Computed values

compound  space group  functional  result
TlYP₂S₆  P2₁  r²SCAN  electron density of states mass 1.4 m_e; effective density of conduction states at 300 K 4.3e+19 per cm³; distance to the next conduction band 0.39 eV; hole mass 1.5 m_e; hole density of states mass 2.6 m_e; effective density of valence states at 300 K 1e+20 per cm³
Ba₂CoSbO₆  I4/mmm  r²SCAN+U  electron density of states mass 12 m_e; effective density of conduction states at 300 K 1e+21 per cm³; distance to the next conduction band of its spin 0.00 eV; hole mass 2.2 m_e; hole density of states mass 3.4 m_e; effective density of valence states at 300 K 1.6e+20 per cm³
MgBeSn₂P₄  I4̄  r²SCAN  electron density of states mass 0.51 m_e; effective density of conduction states at 300 K 9e+18 per cm³; distance to the next conduction band 0.10 eV; hole mass 0.49 m_e; hole density of states mass 1.2 m_e; effective density of valence states at 300 K 3.3e+19 per cm³
Tl₃Pm₂ErTe₆  C2/m  r²SCAN+rVV10  electron density of states mass 2.6 m_e; effective density of conduction states at 300 K 1.1e+20 per cm³; distance to the next conduction band 0.16 eV; hole mass 0.22 m_e; hole density of states mass 0.22 m_e; effective density of valence states at 300 K 2.5e+18 per cm³
BaCo(PO₄)F  P2₁2₁2₁  r²SCAN+U  electron density of states mass 35 m_e; effective density of conduction states at 300 K 5.2e+21 per cm³; distance to the next conduction band of its spin 0.00 eV; hole density of states mass 21 m_e; effective density of valence states at 300 K 2.4e+21 per cm³; distance to the next valence band of its spin 0.00 eV
Tl₃CrS₃  P2₁/m  r²SCAN+rVV10  electron density of states mass 0.51 m_e; effective density of conduction states at 300 K 9e+18 per cm³; distance to the next conduction band of its spin 0.00 eV; hole mass 0.42 m_e; hole density of states mass 0.62 m_e; effective density of valence states at 300 K 1.2e+19 per cm³
Pb2O3  Cmcm  r²SCAN+rVV10  electron density of states mass 0.52 m_e; effective density of conduction states at 300 K 9.4e+18 per cm³; distance to the next conduction band 1.37 eV; hole mass 1.8 m_e; hole density of states mass 3.1 m_e; effective density of valence states at 300 K 1.4e+20 per cm³
CsKPo  P4/nmm  r²SCAN+rVV10  electron density of states mass 0.24 m_e; effective density of conduction states at 300 K 2.9e+18 per cm³; distance to the next conduction band 0.96 eV; hole mass 2.0 m_e; hole density of states mass 4.2 m_e; effective density of valence states at 300 K 2.1e+20 per cm³
C22H34CoN2O20Zn  P-1  r²SCAN+U+rVV10  electron density of states mass 6.1 m_e; effective density of conduction states at 300 K 3.8e+20 per cm³; distance to the next conduction band of its spin 0.01 eV; distance to the conduction bottom of the other spin 0.00 eV; hole density of states mass 9.8 m_e; effective density of valence states at 300 K 7.8e+20 per cm³
C2O5F2  P41212  r²SCAN+rVV10  electron density of states mass 9.5 m_e; effective density of conduction states at 300 K 7.4e+20 per cm³; distance to the next conduction band 0.00 eV; hole mass 14 m_e; hole density of states mass 19 m_e; effective density of valence states at 300 K 2.1e+21 per cm³
Tl₃TeCl  C2/m  r²SCAN+rVV10  electron density of states mass 0.81 m_e; effective density of conduction states at 300 K 1.8e+19 per cm³; distance to the next conduction band 0.18 eV; hole mass 0.63 m_e; hole density of states mass 1.3 m_e; effective density of valence states at 300 K 3.5e+19 per cm³
Li₄NiTiO₆  C2  r²SCAN+U  electron density of states mass 6.8 m_e; effective density of conduction states at 300 K 4.4e+20 per cm³; distance to the next conduction band 0.13 eV; hole mass 2.5 m_e; hole density of states mass 3.3 m_e; effective density of valence states at 300 K 1.5e+20 per cm³
C₆H₈N₄  Pna2₁  r²SCAN+rVV10  electron density of states mass 4.7 m_e; effective density of conduction states at 300 K 2.6e+20 per cm³; distance to the next conduction band 0.00 eV; hole mass 2.6 m_e; hole density of states mass 5.1 m_e; effective density of valence states at 300 K 2.9e+20 per cm³
Bi3ScS6  R-3  r²SCAN+rVV10  electron density of states mass 0.85 m_e; effective density of conduction states at 300 K 2e+19 per cm³; distance to the next conduction band 0.25 eV; hole mass 1.4 m_e; hole density of states mass 5.1 m_e; effective density of valence states at 300 K 2.9e+20 per cm³
CoO₂  Pnma  r²SCAN+U  electron density of states mass 6.2 m_e; effective density of conduction states at 300 K 3.9e+20 per cm³; distance to the next conduction band of its spin 0.15 eV; hole mass 2.1 m_e; hole density of states mass 3.4 m_e; effective density of valence states at 300 K 1.6e+20 per cm³
AuInGeSe3  Cmcm  r²SCAN  electron density of states mass 0.32 m_e; effective density of conduction states at 300 K 4.5e+18 per cm³; distance to the next conduction band 0.29 eV; hole mass 0.54 m_e; hole density of states mass 0.94 m_e; effective density of valence states at 300 K 2.3e+19 per cm³
Mn(SeO4)2  C2/m  r²SCAN+rVV10  electron density of states mass 4.9 m_e; effective density of conduction states at 300 K 2.7e+20 per cm³; distance to the next conduction band of its spin 0.30 eV; hole mass 6.6 m_e; hole density of states mass 9.4 m_e; effective density of valence states at 300 K 7.2e+20 per cm³
ordered TlSe₀.₅S₀.₅  Fmmm  r²SCAN+rVV10  electron density of states mass 0.43 m_e; effective density of conduction states at 300 K 7.2e+18 per cm³; distance to the next conduction band 1.36 eV; hole mass 0.47 m_e; hole density of states mass 0.55 m_e; effective density of valence states at 300 K 1e+19 per cm³
Mg₂GeI₆  P3̄1m  r²SCAN+rVV10  electron density of states mass 2.2 m_e; effective density of conduction states at 300 K 8.1e+19 per cm³; distance to the next conduction band 0.00 eV; hole mass 1.4 m_e; hole density of states mass 2.4 m_e; effective density of valence states at 300 K 9.3e+19 per cm³
CuMg₂GaS₄  I4̄2m  r²SCAN  electron density of states mass 0.25 m_e; effective density of conduction states at 300 K 3.1e+18 per cm³; distance to the next conduction band 0.66 eV; hole mass 3.7 m_e; hole density of states mass 4.4 m_e; effective density of valence states at 300 K 2.3e+20 per cm³
KNa₂CuO₂  I4mm  r²SCAN  electron density of states mass 0.83 m_e; effective density of conduction states at 300 K 1.9e+19 per cm³; distance to the next conduction band 2.66 eV; hole mass 4.0 m_e; hole density of states mass 11 m_e; effective density of valence states at 300 K 9.7e+20 per cm³
ZnSnAsP  R3m  r²SCAN  electron density of states mass 0.067 m_e; effective density of conduction states at 300 K 4.4e+17 per cm³; distance to the next conduction band 1.75 eV; hole mass 0.35 m_e; hole density of states mass 0.90 m_e; effective density of valence states at 300 K 2.1e+19 per cm³
ordered Mg₀.₂₅Cd₀.₅Zn₀.₂₅Te  I4̄  r²SCAN+rVV10  electron density of states mass 0.13 m_e; effective density of conduction states at 300 K 1.2e+18 per cm³; distance to the next conduction band 1.01 eV; hole mass 0.66 m_e; hole density of states mass 1.8 m_e; effective density of valence states at 300 K 5.9e+19 per cm³
NaBiF₆  R3̄  r²SCAN  electron density of states mass 1.3 m_e; effective density of conduction states at 300 K 3.8e+19 per cm³; hole mass 34 m_e; distance to the next valence band 0.00 eV
C₁₀H₁₀ClNO₄  P2₁/m  r²SCAN+rVV10  electron density of states mass 10 m_e; effective density of conduction states at 300 K 8.1e+20 per cm³; distance to the next conduction band 0.11 eV; hole mass 14 m_e; hole density of states mass 16 m_e; effective density of valence states at 300 K 1.6e+21 per cm³
Li₂Ti₂O₅  C2/m  r²SCAN  electron density of states mass 3.5 m_e; effective density of conduction states at 300 K 1.7e+20 per cm³; distance to the next conduction band 0.73 eV; hole mass 2.6 m_e; hole density of states mass 6.1 m_e; effective density of valence states at 300 K 3.7e+20 per cm³
La(OH)S  P21/m  r²SCAN  electron density of states mass 2.7 m_e; effective density of conduction states at 300 K 1.1e+20 per cm³; distance to the next conduction band 0.24 eV; hole mass 0.68 m_e; hole density of states mass 3.0 m_e; effective density of valence states at 300 K 1.3e+20 per cm³
Fr2GeCl4  I4/mmm  r²SCAN+rVV10  electron density of states mass 1.0 m_e; effective density of conduction states at 300 K 2.7e+19 per cm³; distance to the next conduction band 0.00 eV; hole mass 0.23 m_e; hole density of states mass 0.77 m_e; effective density of valence states at 300 K 1.7e+19 per cm³
Sr₂SnSe₃F₂  Pnma  r²SCAN  electron density of states mass 0.66 m_e; effective density of conduction states at 300 K 1.3e+19 per cm³; distance to the next conduction band 0.01 eV; hole mass 2.0 m_e; hole density of states mass 4.2 m_e; effective density of valence states at 300 K 2.2e+20 per cm³
Cr(BF4)Cl  C2/m  r²SCAN+U+rVV10  electron density of states mass 18 m_e; effective density of conduction states at 300 K 1.8e+21 per cm³; distance to the next conduction band of its spin 1.93 eV; hole mass 14 m_e; hole density of states mass 22 m_e; effective density of valence states at 300 K 2.6e+21 per cm³
Rb₂SiO₃  P2₁/c  r²SCAN  electron density of states mass 0.48 m_e; effective density of conduction states at 300 K 8.2e+18 per cm³; distance to the next conduction band 0.55 eV; hole density of states mass 21 m_e; effective density of valence states at 300 K 2.5e+21 per cm³; distance to the next valence band 0.00 eV
Rb₂CaH₄  I4/mmm  r²SCAN  electron density of states mass 3.1 m_e; effective density of conduction states at 300 K 1.4e+20 per cm³; distance to the next conduction band 1.07 eV; hole mass 2.2 m_e; hole density of states mass 7.8 m_e; effective density of valence states at 300 K 5.5e+20 per cm³